{"compound": "amorphous HfO2 with 6.7 OH per nm²", "system": "reaction [CHO2]* + Hf(NMe2)4 → NMe2* + [CHO2]Hf(NMe2)3* (Hf(NMe2)4 = tetrakis(dimethylamido)hafnium) at a full inhibitor layer of HCOOH (bound by HCOOH + OH* → CHO2* + H2O; 6.7 per nm²), less one molecule per cell,, 1.19 nm² cell, gas at 10 Pa", "method": "transition-state theory on r2SCAN+rVV10", "remark": "not checked against measurements; from a constrained structure, not a true saddle; one patch of a glass that a learned potential made; the product can fall back, so it assumes a further step that takes 1 s; with estimated vibrations", "log10(net TOF / s⁻¹) at 250 °C, without competing reactions": -5.7, "log10(net TOF / s⁻¹) at 350 °C, without competing reactions": -8.1}
{"compound": "amorphous MoO3 with 4.1 OH per nm² (a model of molybdenum's native oxide), carrying the product of O-H* + Mo(NtBu)2(NMe2)2 → O-Mo(NtBu)2(NMe2)* + HNMe2", "system": "reaction Mo(NtBu)2(NMe2)* + H2 → MoH(NtBu)(NHtBu)(NMe2)*, surface cell area 1.46 nm², p = 10 Pa", "method": "transition-state theory on optB88-vdW//r2SCAN+rVV10", "remark": "not checked against measurements; from a constrained structure, not a true saddle; one patch of a glass that a learned potential made; the product can fall back, so it assumes a further step that takes 1 s; with estimated vibrations", "log10(net TOF / s⁻¹) at 150 °C, without competing reactions": -10.4, "log10(net TOF / s⁻¹) at 250 °C, without competing reactions": -7.9, "log10(net TOF / s⁻¹) at 350 °C, without competing reactions": -8.0, "log10(net TOF / s⁻¹) at 450 °C, without competing reactions": -8.3}
{"compound": "α-cristobalite SiO2(101) surface with 4.9 Si-H groups per nm²", "system": "reaction Si-H* + HfCp(NMe2)3 → Si-NMe2* + HfH(C5H5)(NMe2)2 (HfCp(NMe2)3 = (cyclopentadienyl)tris(dimethylamido)hafnium), surface cell area 1.63 nm², p = 10 Pa", "method": "transition-state theory on r2SCAN+rVV10", "remark": "this method missed its lab check on sticking probabilities", "log10(net TOF / s⁻¹) at 150 °C, without competing reactions": -6.3, "log10(net TOF / s⁻¹) at 250 °C, without competing reactions": -5.9, "log10(net TOF / s⁻¹) at 350 °C, without competing reactions": -5.7, "log10(net TOF / s⁻¹) at 450 °C, without competing reactions": -5.5}
{"compound": "amorphous Si3N4 with 4.3 NH2 and 4.3 NH per nm²", "system": "reaction N-H* + Hf(NMe2)4 → N-Hf(NMe2)3* + HNMe2 (Hf(NMe2)4 = tetrakis(dimethylamido)hafnium) at a full inhibitor layer of (3-aminopropyl)triethoxysilane (bound by APTES → SiC9H22NO3* + H*; 1.7 per nm²), 1.16 nm² cell, gas at 10 Pa", "method": "transition-state theory on optB88-vdW//r2SCAN+rVV10", "remark": "not checked against measurements; an unconfirmed saddle; its edge-sharing tetrahedra may be unusually reactive; one patch of a glass that a learned potential made; the reference layer relaxed to a lower form; the separated products may be too high; the slab has a lower form; with estimated vibrations", "log10(net TOF / s⁻¹) at 150 °C, without competing reactions": -6.0, "log10(net TOF / s⁻¹) at 250 °C, without competing reactions": -6.3, "log10(net TOF / s⁻¹) at 350 °C, without competing reactions": -6.6}
{"compound": "bare Ru(0001)", "system": "reaction [C4H9S]* + TiI4 → I* + [C4H9S]TiI3 at a full inhibitor layer of butanethiol (bound by BuSH → C4H9S* + ½ H2; 5.7 per nm²), 1.57 nm² cell, gas at 10 Pa", "method": "transition-state theory on optB88-vdW//r2SCAN+rVV10", "remark": "not checked against measurements; a higher saddle may lie on the way; an inhibitor lifts off the surface, over an unknown barrier; from a constrained structure, not a true saddle; includes a rearrangement of the surface; the top may be a constrained point on the way into the layer; with estimated vibrations", "log10(net TOF / s⁻¹) at 250 °C, without competing reactions": -20.3, "log10(net TOF / s⁻¹) at 400 °C, without competing reactions": -16.1, "log10(net TOF / s⁻¹) at 550 °C, without competing reactions": -13.4}
{"compound": "clean (111) surface of copper", "system": "reaction [C4H9S]* + Ta(NtBu)(NMe2)3 → NMe2* + [C4H9S]Ta(NtBu)(NMe2)2 (Ta(NtBu)(NMe2)3 = (tert-butylimido)tris(dimethylamido)tantalum) at a full inhibitor layer of butanethiol (bound by BuSH → C4H9S* + ½ H2; 6.1 per nm²), surface cell area 1.48 nm², p = 10 Pa", "method": "transition-state theory on r2SCAN+rVV10", "remark": "not checked against measurements; a surface atom is drawn up, over an unknown barrier; an inhibitor lifts off the surface, over an unknown barrier; from a constrained structure, not a true saddle; the final products' energy is unknown; with estimated vibrations", "log10(net TOF / s⁻¹) at 150 °C, without competing reactions": -41.7, "log10(net TOF / s⁻¹) at 250 °C, without competing reactions": -34.8, "log10(net TOF / s⁻¹) at 350 °C, without competing reactions": -30.1}
{"compound": "clean (111) surface of platinum", "system": "reaction Ru(acac)2(CO)2 → Ru(acac)2(CO)* + CO* (Ru(acac)2(CO)2 = bis(acetylacetonato)dicarbonylruthenium), surface cell area 1.67 nm², p = 10 Pa", "method": "transition-state theory on r2SCAN+rVV10", "remark": "this method missed its lab check on sticking probabilities; the adsorbed molecule has a nearly broken bond; the product can fall back, so it assumes a further step that takes 1 s; with estimated vibrations", "log10(net TOF / s⁻¹) at 150 °C, without competing reactions": 2.6, "log10(net TOF / s⁻¹) at 250 °C, without competing reactions": 3.8, "log10(net TOF / s⁻¹) at 350 °C, without competing reactions": 3.4, "log10(net TOF / s⁻¹) at 450 °C, without competing reactions": 2.9}
{"compound": "wurtzite ZnO(0001) surface hydroxylated with 5.6 OH/nm² at bridging sites", "system": "reaction O-H* + Ru(EtCp)2 → O-Ru(EtCp)* + EtCpH (Ru(EtCp)2 = bis(ethylcyclopentadienyl)ruthenium) at a full inhibitor layer of aniline (bound by aniline + OH* → C6H6N* + H2O; 4.9 per nm²), surface cell area 1.44 nm², p = 10 Pa", "method": "transition-state theory on rev-vdW-DF2//r2SCAN+rVV10", "remark": "not checked against measurements; from a constrained structure, not a true saddle; the final products' energy is unknown; the polar slab has an unscreened field; with estimated vibrations", "log10(net TOF / s⁻¹) at 150 °C, without competing reactions": -107.2, "log10(net TOF / s⁻¹) at 250 °C, without competing reactions": -87.0, "log10(net TOF / s⁻¹) at 350 °C, without competing reactions": -73.2}
{"compound": "(2×1) oxygen-covered W(110) surface (½ ML in threefold sites)", "system": "reaction MoCl5 → MoCl4* + Cl* at a full inhibitor layer of butanethiol (bound by BuSH → C4H9S* + ½ H2; 5.3 per nm²), surface cell area 1.70 nm², p = 10 Pa", "method": "transition-state theory on r2SCAN+rVV10", "remark": "not checked against measurements; a higher saddle may lie on the way; a product has no bond to the surface, and might desorb; an inhibitor lifts off the surface, over an unknown barrier; an unconfirmed saddle; each molecule is taken to wait as the bound ion; includes a rearrangement of the surface; the adsorbed precursor is ionized, so this holds only at about one per cell; the inhibitors move aside, over an unknown barrier; the product can fall back, so it assumes a further step that takes 1 s; with estimated vibrations", "log10(net TOF / s⁻¹) at 250 °C, without competing reactions": -8.6, "log10(net TOF / s⁻¹) at 400 °C, without competing reactions": -8.3, "log10(net TOF / s⁻¹) at 550 °C, without competing reactions": -9.3}
{"compound": "bare cubic TaN(100), distorted", "system": "reaction MoO2Cl2 → MoO2Cl* + Cl* at a full inhibitor layer of aniline (bound by aniline → C6H6N* + ½ H2; 3.9 per nm²), less one molecule per cell,, 1.54 nm² cell, gas at 10 Pa", "method": "transition-state theory on rev-vdW-DF2//r2SCAN+rVV10", "remark": "not checked against measurements; from a constrained structure, not a true saddle; its electronic state is in doubt; the ideal slab's distortion is peculiar to this cell; with estimated vibrations", "log10(net TOF / s⁻¹) at 250 °C, without competing reactions": 4.2, "log10(net TOF / s⁻¹) at 400 °C, without competing reactions": 4.2, "log10(net TOF / s⁻¹) at 550 °C, without competing reactions": 4.1}
{"compound": "bare Mo(110)", "system": "reaction MoF6 → MoF6* (between the inhibitors) at a full inhibitor layer of butanal (bound by butanal → C4H7O* + ½ H2; 5.9 per nm²), less one molecule per cell,, 1.54 nm² cell, gas at 10 Pa", "method": "transition-state theory on optB88-vdW//r2SCAN+rVV10", "remark": "not checked against measurements; from a constrained structure, not a true saddle; other bonds change too; the adsorbed precursor is ionized, so this holds only at about one per cell; the top may be a constrained point on the way into the layer; with estimated vibrations", "log10(net TOF / s⁻¹) at 250 °C, without competing reactions": 4.2, "log10(net TOF / s⁻¹) at 400 °C, without competing reactions": 4.1, "log10(net TOF / s⁻¹) at 550 °C, without competing reactions": 3.1}
{"compound": "GaN(0001) with 0.75 ML OH + 0.25 ML H2O on the surface Ga atoms", "system": "reaction Ru(tmm)(CO)3 → Ru(tmm)(CO)2* + CO (Ru(tmm)(CO)3 = tricarbonyl(trimethylenemethane)ruthenium), surface cell area 1.05 nm², p = 10 Pa", "method": "transition-state theory on ωB97M-V//r2SCAN+rVV10", "remark": "r2SCAN+rVV10 missed its lab check on sticking probabilities; the polar slab has an unscreened field; the slab has a lower form", "log10(net TOF / s⁻¹) at 150 °C, without competing reactions": -13.3, "log10(net TOF / s⁻¹) at 250 °C, without competing reactions": -10.7, "log10(net TOF / s⁻¹) at 350 °C, without competing reactions": -9.0, "log10(net TOF / s⁻¹) at 450 °C, without competing reactions": -7.7}